tetragonal HZO (I$\bar{4}$m2) (applied [110]–[001] shear of +1.5%) was studied in PBEsol, where its static dielectric constant equals 14.5. In the lab, Hf0.5Zr0.5O2 (alloy, Pca21) shows a static permittivity of 36 (10 nm film, 1 kHz, zero bias, oxygen-rich (10 s ozone dose), ferroelectric, small-signal capacitance).
tetragonal Al$_{5}$Sb$_{4}$As (I$\bar{4}$) was studied in PBEsol, where its static dielectric constant equals 13.1.
Within PBEsol, trigonal Zn$_{3}$MgO$_{4}$ (P3m1) (remark: doubtful) is found to have a static dielectric constant of 8.8.
Within LDA, LiBaF3 (Pm-3m) is found to have a static dielectric constant of 12.0. As measured, it has a static permittivity of 11.71 (cubic).
Within PBEsol, B3 beryllium sulfide is found to have a static dielectric constant of 7.3.
trigonal Mo$_{2}$SSe$_{3}$ (P3m1) ((0001) in-plane biaxial strain of -1.5%) was studied in PBE+D3(BJ), where its static dielectric constant equals 14.4.
CdBeSSe (P3m1) was studied in PBEsol (remark: doubtful), where its static dielectric constant equals 10.0.
magnesium oxide (pressurized to 20 GPa) was studied in PBE, where its static dielectric constant equals 8.2. In experiments on MgO (Fm-3m) at ambient pressure, the static permittivity is 9.65.